DFT results

r²SCAN ΔSCF on HSE06 geometries run on HfO2/SiO2 on Si0.75Ge0.25(001) strained to Si, Si atom (bonded to 1 H at 1.50 Å, 2 Si at 2.34 to 2.35 Å and 1 Ge at 2.40 Å; bonded to the added H; 1.5 Å into the Si0.75Ge0.25 from the Si0.75Ge0.25/SiO2 interface at the channel's upper face) at a Si vacancy with added 3 H (charge -1; 3.2 Å into the Si0.75Ge0.25 from the Si0.75Ge0.25/SiO2 interface at the channel's upper face) in a stack (remark: atoms' shifts narrowly missed their lab check; one small model of the interface; the alloy is an ordered stand-in; the frozen core made Si's shifts 12% too large in test molecules) finished: Si 2p core-level shift relative to the same atom in the defect-free structure = -0.49 eV
optB88-vdW//rev-vdW-DF2 run on reaction Mo(CH2CHCH2)Cp(CO)2* → MoCp(CO)2* + CH2CHCH2* on Mo(110) precovered with 11.4 O per nm², supercell area of 1.75 nm² (remark: the same calculation in rev-vdW-DF2 missed its lab check on clean surfaces' barriers; the layer rearranges into a higher form than its reference, and a lower one may exist; the layer has a lower arrangement that the search missed) finished: activation energy from the adsorbed reactant = 0.24 eV
DFT (r2SCAN) run on cubic Y2O3 (Ia-3), fluorine-hydrogen pair (F_O–H_i), charge 0, C1 symmetry, local vibrational mode: the 3rd highest of 3 finished: harmonic frequency shift on replacing the defect's hydrogen with deuterium = -259.9 cm-1, ν(H)/ν(D) (harmonic, H → D at the defect) = 1.366
transition-state theory on r²SCAN+rVV10 run on La2Si2O7 with an amorphous structure, one H2 molecule, at one cell's bottleneck, in a ring of 2 La, 4 Si and 6 O atoms, centred 1.79 Å from the nearest atom of the undisturbed glass, closest contact H to O 2.05 Å (remark: not checked against measurements; a learned potential made the glass; bonds of the glass change; uncertain by an order of magnitude or more; a real film may be far more permeable) finished: log10 P at 25 °C for that cell (dilute-gas permeability P in mol/(m·s·Pa)) = -27.1, log10 P at 200 °C for that cell (dilute-gas permeability P in mol/(m·s·Pa)) = -21.9, log10 P at 400 °C for that cell (dilute-gas permeability P in mol/(m·s·Pa)) = -19.3, log10 P at 900 °C for that cell (dilute-gas permeability P in mol/(m·s·Pa)) = -16.6
harmonic transition-state theory on optB88-vdW//rev-vdW-DF2 run on reaction AlH2(hfac)* → AlH2* + hfac* on Al/Cu-terminated θ-CuAl2(101), hfac: hexafluoroacetylacetonate (remark: the same calculation in rev-vdW-DF2 missed its lab check on barriers; the surface itself rearranges; the saddle has no imaginary mode on a rigid slab; the barrier may be too low, as DFT didn't follow the whole path; DFT didn't follow the whole path) finished: base-10 logarithm of the per-site reverse rate constant in s⁻¹ at 300 °C and unit coverages = 7.3
DD-PBE0 on HSE06 geometries run on HfO2 (Pca21), Sc on Hf's site next to Zr on Hf's site, charge 0, spin 1/2, about C1 symmetry, nucleus: O with 1 Zr at 2.02 Å, 1 Hf at 2.10 Å and 1 Sc at 2.16 Å, 2.69 Å from the atom with the most spin (remark: the electron may be partly the host's own) finished: ¹⁷O isotropic hyperfine coupling constant = -4.91 MHz, axial component of the ¹⁷O hyperfine tensor, (A∥ − A_iso)/2 = -6.77 MHz, ¹⁷O quadrupolar coupling constant CQ = -0.88 MHz, Voronoi spin population of the atom = 0.038 electrons
HSE06 at r²SCAN's lattice run on bixbyite In2O3 (Ia-3), indium-site aluminum (Al_In), q = +1, point group C2 finished: ⟨d(Al–O)⟩ over 6 O neighbors of the defect Al = 1.976 Å
LAK on r²SCAN geometries run on a-InGaZnO (In:Ga:Zn = 1:4:1), Ga atom (neighbours O at 1.85, 1.86, 1.86 and 1.89 Å; nearest metal Ga at 3.17 Å; 4.64 Å from the defect) at an O vacancy holding one H (charge 0; as H on metal; the missing O was bonded to 3 Ga; nearest metals Ga at 1.8 Å, Ga at 2.1 Å, Ga at 2.3 Å, Zn at 2.8 Å and Ga at 3.1 Å) (remark: not checked against measurements; a learned potential made the glass; the isotropic part lacks core polarization; this form is never the stable one in HSE06) finished: isotropic ⁶⁹Ga hyperfine interaction A_iso = 134 MHz, smallest-magnitude ⁶⁹Ga A-tensor principal value = 130 MHz, principal ⁶⁹Ga HFCC (middle in magnitude) = 130 MHz, ⁶⁹Ga hyperfine coupling Azz (largest-magnitude principal value) = 142 MHz